DFT results

## Ge2Si(11-20) surface (P3m1), H-terminated 5.9 Å slab
DFT-r2SCAN results
electron affinity: 3.06 eV